First-principles data

crystal; symmetry; system; method; remark; Fermi velocity averaged over the Fermi surface [10⁵ m/s]
WCu2Zn; P4/mmm; -; WC; doubtful; 6.326
CsCl-type TiIr; -; at 4 GPa; r²SCAN; doubtful; 2.968
TaCu; Pm-3m; -; mBEEF; doubtful; 3.698
HgSnBi; I4mm; -; PBEsol; doubtful; 10.53
L12 Pt3Ag; Pm-3m; -; SCAN; -; 4.225
omega-titanium; -; uniaxial strain ∥ [0001]: +0.5%; WC; -; 2.199
SrPdAs; P-6m2; -; LAK; -; 6.008
L12 FePd3; Pm-3m; at 2.5 GPa; WC; doubtful; 3.035